DFT results

r2SCAN+rVV10 predicts that a surface Si atom (bonded to Cl, Si and 3 Ge; 2.9 Å below the adsorbate-free surface's top heavy atom) beside intact adsorbed pyridine on Si0.5Ge0.5(100)-(2×1), with one Cl on each dimer atom (coverage 0.82 per nm²) (remark: one random arrangement of the alloy; a bond of the surface opens) has a silicon–chlorine bond length of 2.28 Å, an internuclear distance of the silicon-silicon bond of 2.36 Å, a distance from Si to its nearest bonded Ge neighbour of 2.40 Å and a longest Si-Ge bond distance of 2.61 Å.